Compound  Space group  Theory  V/N [Å^3/atom]
orthorhombic TiV₃Ru₄  Pmmm, orthorhombic  r2SCAN  14
LiMoF6  C2/m  r2SCAN+U  14
hexagonal CaAgAl  P-6m2, hexagonal  r2SCAN  23
tetragonal YCu₂Ge₂  P4/nmm, tetragonal  r2SCAN  17